Computed values

With B2GP-PLYP-D3(BJ)//ωB97X-D3(BJ), we obtain for the gas-phase dissociative ionization e⁻ + ScCp2(SH) → ScCp2⁺ + SH + 2 e⁻ (remark: not checked against measurements) a 0 K thermochemical threshold energy of 9.05 eV.
With HSE, we obtain for Ga on Zr's site next to a vacancy of O in monoclinic ZrO2 (space group P21/c) (charge -2, spin 1/2, on the O site with 3 Zr at a mean 2.09 Å, about C1 symmetry, nucleus: O with 3 Zr at 2.04 to 2.18 Å, 3.82 Å from the atom with the most spin) an isotropic ¹⁷O hyperfine constant A_iso of -6.20 MHz, an A_dip(¹⁷O) (A∥ = A_iso + 2A_dip) of -0.78 MHz, a ¹⁷O quadrupole coupling constant of 1.01 MHz, a nuclear quadrupole coupling asymmetry η of 0.71, a Voronoi atomic spin population ρ of 0.015 electrons and a PAW-sphere s spin population of the atom of 0.001 electrons.
Calculations on the etch step *TiF + HF(g) → *TiF-F + H (on 1 O) (HF splitting its H-F bond) on fluorinated rutile TiO2(110), with 5.2 terminal F and 5.2 bridging F per nm² (1.15 nm² cell) with ωB97M-V//r2SCAN+rVV10 (remark: not checked against measurements; sensitive to the slab's thickness; the surface is metastable, as it has a lower form) yield a pre-reaction adsorption energy, negative for a bound state of -0.26 eV and an energy of the product relative to the separated reactants of 0.74 eV.
Calculations on the transition state of the gas-phase reaction MoOCl4 + Si(CH3)(OSiH3)3 → Mo(OSi(OSiH3)3)(CH3)Cl4 (singlet path; second reactant: a molecular model of a methyl; surface modeled: a low-k organosilicate) with ωB97X-V yield an unsigned imaginary frequency νi of 312 cm^-1, an internuclear distance R(Mo–Si) of the additional bond between the two reactant fragments of 3.03 Å, a Mayer bond index of the additional Mo–Si bond joining the two reactants of 0.18 and a Hirshfeld partial charge summed over the first reactant's atoms of -0.05 e.
With LAK on r2SCAN geometries, we obtain for an O atom (bonded to 2 In, 1 Ga and 1 Zn; 2.95 Å from the defect) at interstitial H (charge +1; as a hydroxyl; nearest metals Zn at 2.3 Å, Ga at 2.5 Å, Ga at 2.6 Å, In at 2.6 Å and In at 2.9 Å) in amorphous mixed oxide of indium, gallium and zinc in the atomic proportions 2:1:3 (remark: such values missed their lab check; a learned potential made the glass) a C_Q (e²qQ/h) of ¹⁷O of 0.97 MHz.
With r²SCAN, we obtain for an O atom (bonded to 3 Ga; 3.11 Å from the defect) at an O vacancy (charge +2; the missing O was bonded to 3 Ga; nearest metals Ga at 2.2 Å, Ga at 2.6 Å, Ga at 2.6 Å, Ga at 3.1 Å and Ga at 3.2 Å) in amorphous In-Ga oxide (In:Ga = 1:2) (remark: not checked against measurements; a learned potential made the glass; includes a lasting rearrangement of the glass; without the cell's charged background, about 0.2 eV higher per unit of positive charge; with the core hole its sign may differ) a ΔEB(O 1s, initial state) with respect to the pristine-film O average of 0.43 eV and a ΔEB(O 1s, initial state) with respect to the same site in the defect-free cell of 0.11 eV.
Calculations on wurtzite ZnO:Y with 4.17% cation-site substitution and 2.08% of cation sites vacant for charge compensation (zero pressure, one Zn45Y2O48 SQS) with r2SCAN+rVV10 yield a crystal volume per cation-sublattice site of 23.59 Å³, a c/a axial ratio of 1.599 and a ū (cell-averaged internal parameter) of 0.3806.
With r²SCAN, we obtain for Ru on Nb's site at the top of the slip by 1/2[1-11] on (110) in Nb (space group Im-3m) (remark: not checked against measurements) a segregation energy at the site closest to the fault plane (negative = bound) of 0.284 eV, a ΔE_seg (most favorable site near the fault, negative = segregation favored) of 0.016 eV and a change in fault energy per 1% of sites, estimated for a dilute random solid solution of 17.8 mJ/m².
Calculations on a wurtzite ZnO (10-10) slab model (space group P63mc, 6 cation layers, no substrate) (2×1 in-plane supercell, bare slab, 1 In replacing Zn plus 1 N replacing O in a 34 Å² cell, dopants one cation layer below the surface) with r2SCAN+rVV10 (remark: not checked against measurements; the k-mesh can miss a band edge) yield an IE (dopant-side face) of 5.81 eV, a VBM depth below the far-side vacuum level of 5.82 eV, an electron affinity of the surface near the dopants of 4.86 eV, a χ (surface far from the dopants) of 4.87 eV and a calculated energy band gap (counting any surface states) of 0.9 eV.
Calculations on Y-doped monoclinic HfO2 (P21/c) with Y on 6.25% of cation sites and charge-compensating vacancies on 1.56% of O sites (lattice-matched to the polar phase's (001) plane under -2% biaxial strain, own minimum-energy orientation, cation disorder from a single Hf30Y2O63 SQS) with r²SCAN (remark: not checked against measurements) yield a relative energy with respect to the ferroelectric Pca2_1 film of -37.5 meV per formula unit.
Calculations on the elementary step *SiBr3I → *SiBr3 + *I on the Si/Ti-terminated (131) facet of TiSi2 (C54 structure, a < b < c) with r2SCAN+rVV10//rev-vdW-DF2 (remark: the same calculation in rev-vdW-DF2 missed its lab check; it probably has a faster way to split; no saddle, as the path falls straight to the products; the top lies below the separated reactants or products) yield a peak energy of the proposed reaction pathway with respect to the gaseous reactant of -2.43 eV.
Calculations on the reaction of the OH⁻ anion with Ge(SiH3)2F–SiH3 (model compound for SiGe) that cleaves the Ge–Si linkage in water (with 3 extra explicit water molecules and 1 M etchant, via an associative route) with ωB97M-V/SMD//B3LYP-D4 (remark: this method missed its lab check; the change with temperature is unreliable; ωB97M-V's barriers for Ge and SiGe are far above those from measured etch rates) yield a Gibbs free energy barrier at 80 °C (largest rise from the reactants or any preceding minimum) of 106.6 kJ/mol and a log10(k_Eyring/s⁻¹) per bond at 80 °C with 1 mol/L etchant of -2.9.